{"formula": "lithium calcium silicate", "sg": "I-42m, no. 121", "case": "(100)-oriented surface, 7.5 Å thin film", "xc": "rigid-ion Morse (force field)", "surface energy [J/m²]": 1.26}
{"formula": "Zn2SSe", "sg": "P3m1", "case": "(11-20) surface, 7.9 Å film", "xc": "PBE", "surface energy [J/m²]": 0.28}